First-principles data

C₁₀H₁₅N₃O₂ (space group P2/c, No. 13)
functional: r2SCAN+rVV10
elastic stiffness constant C46: 1.0 GPa

Ag₂BeSiS₄ (space group I4̄, No. 82)
functional: r2SCAN
slope of Eg versus pressure: 51.1 meV/GPa
theoretical dE_g/d ln V: -3.79 eV
theoretical hydrostatic deformation potential of the lowest direct gap (dE/d ln V): -3.57 eV
inverse volume compressibility: 74.1 GPa

VCr2Si (space group P42/mmc)
functional: r2SCAN
unscreened free-electron (Drude) plasma energy: 3.97 eV
minimum principal-axis bare plasma energy ħω_p,min: 3.59 eV
lowest plasmon excitation energy: 21.44 eV
αs (opaque sample): 36 %
visible transmittance T_vis at a film thickness of 10 nm: 11 %
width of the photon-energy range with hyperbolic dispersion: 0.00 eV

GaIrSe₃ (space group P2₁/m, No. 11)
functional: r2SCAN+rVV10
incompressibility: 39 GPa